Mg4SnSiO8 (F-43m)
functional: MACE-MPA-0 (machine-learned potential)
atomic volume: 11 Å³/atom

MgMnSe₂ (P-4m2), at a pressure of 0.5 GPa
functional: PBE
theoretical bandgap: 2.0 eV